Within LAK on r2SCAN geometries, Tl-substituted InP (F-43m, 1.56% Tl occupancy on the In site, 3.1×10²⁰ cm⁻³) (periodically repeated neutral impurity, at the pure host's r2SCAN+rVV10 lattice constants, SOC not included) (remark: not checked against measurements) is found to have a CB velocity ratio (doped/undoped, corrected for zone folding, at the EF expected for 1 e⁻ per dopant) of 1.02, an unfolded CB spectral weight at EF assuming 1 e⁻ per dopant of 98 %, a projection of the conduction band onto Tl atoms at the Fermi energy for one electron per dopant atom of 10 % and a contribution of the replaced host atom to the conduction band before doping, at the Fermi level for one electron per dopant of 0.9 %. Within HSE06, O_i near the SiO2/Si3N4 interface (1.5 Å into a-Si3N4 from interface 2, 3 Si neighbours at q = +2, 2 Si neighbours at q = -2, EF = E_VBM(a-Si3N4), vs. O2 molecules) (remark: one site in one model; the defect moves or rebonds away from this site; its depth differs with its charge; not checked against measurements) is found to have an E_f (q = -1) of 2.24 eV and an E_f (q = -2) of 3.89 eV. The C-vacancy pair (C_i–V_Os) in OsSi (Pm-3m) was studied in r2SCAN + defect scattering theory (remark: not checked against measurements; spin-orbit coupling would change it), where its residual resistivity per atomic percent in the dilute limit equals 19.4 μΩ cm per at.%. Within rev-vdW-DF2, CO/Rh(100) (surface cell area 1.16 nm²) is found to have a Φ(θ = 0.9 nm⁻²) of 5.63 eV, a mean net charge per adsorbate from Bader analysis, coverage 0.9 per nm² of -0.25 e, a Φ(θ = 3.4 nm⁻²) of 6.26 eV, a mean net charge per adsorbate from Bader analysis, coverage 3.4 per nm² of -0.22 e, a Φ(θ = 5.2 nm⁻²) of 6.55 eV and a mean net charge per adsorbate from Bader analysis, coverage 5.2 per nm² of -0.20 e. Hf in solid solution in Zr (P6_3/mmc) was studied in r2SCAN (remark: this method missed its lab check on differences between solutes), where its activation energy for vacancy-mediated diffusion at equilibrium, referenced to the most stable site equals 3.23 eV. a single Al adatom at a B-type step on Al(111) with Mn in every other edge site was studied in r2SCAN+rVV10 (remark: this method missed its lab check on metal adatoms; the added element's arrangement is assumed), where its E_ads at the step foot (vs. free atom, negative = bound) equals -3.535 eV. The ligand transfer F* + Hacac → acac* + HF, which hands acac to a top Sn atom (originally bonded to 5 O and 1 F) on fluorine-terminated rutile SnO2(110) at 9.3 F nm⁻² (1.29 nm² surface cell) was studied in HSE06-D3(BJ)//r2SCAN+rVV10 (remark: not checked against measurements; sensitive to the slab's thickness), where its overall reaction energy for the lowest-energy surface structure found, separated reactants to separated products equals 0.05 eV. the elementary step cyclo[C(CH2CH3)(SiI3)CHCHCHCH]* → cyclo[C(CH2CH3)(SiI2)CHCHCHCH]* + I* on the Co/Si-terminated CoSi2(110) surface was studied in harmonic transition-state theory on optB88-vdW//rev-vdW-DF2 (remark: the same calculation in rev-vdW-DF2 missed its lab check on barriers; further bonds break past the saddle), where its base-10 logarithm of the forward reaction rate constant in s⁻¹ at 200 °C equals 9.8, its base-10 logarithm of the forward reaction rate constant in s⁻¹ at 300 °C equals 10.4, its base-10 logarithm of the forward reaction rate constant in s⁻¹ at 400 °C equals 10.8, its log10 of the site-normalized backward rate constant in s⁻¹ at unit coverages, 300 °C equals -2.5 and its common logarithm of the reaction probability per molecule striking the surface from the gas at 300 °C equals 0.0. Within r2SCAN, Ta substituting for Ti at the coincidence interface of C54 TiSi2(001) with Si-terminated 3C-SiC(111) (substituting on the most compressed Ti site, one solute atom per 0.59 nm², matched at 3:7 surface cells, rotated by 10.7°, SiC strained by 1.6% and 1%, with a the shortest axis and c the longest) (remark: not checked against measurements; an idealized interface, with no sites tried inside the SiC) is found to have a segregation energy from substitutional solution in the TiSi2 bulk (negative when the solute is bound) of 0.24 eV. Zn on Hf's site in HfSiO4 (I41/amd) (net spin 0 μB at charge 0 and 1 μB at charge -1, in a metastable form at charge -1) was studied in HSE06 (remark: a lower electronic state was found; one charge is never the lowest (negative U); one vibration describes it poorly; from an extrapolated curve; such barriers missed their lab check, and real ones can be far lower), where its classical e⁻ capture barrier (CCD curve crossing, q_initial = 0) equals 0.11 eV. Within PBEsol on HSE06 geometries, F on O's site next to Ti on Hf's site in HfO2 (Pca21) (charge 0, spin 1/2, on the O site with 3 Hf at a mean 2.10 Å, about C1 symmetry, nucleus: Ti with 6 O at 2.04 to 2.39 Å and 1 F at 2.15 Å, part of the defect and with the most spin) (remark: the electron may be partly the host's own) is found to have a Voronoi spin population of the atom of 0.853 electrons. The Mg-Zr pair (Mg_Si–Zr_Si) in alpha-quartz SiO2 (P3_221) (charge -2, atom: Zr with 4 O at 1.84 to 2.00 Å, part of the defect) was studied in r2SCAN ΔSCF (remark: such values missed their lab check, which had only other elements), where its Zr 3d XPS chemical shift vs. Zr on the Si site (q = 0) equals -2.54 eV, its Zr 3d initial-state CLS vs. Zr_Si (q = 0) equals -2.57 eV and its Zr 3d XPS shift due to final-state effects (referenced to zirconium substituting for silicon in the 0 charge state) equals 0.03 eV.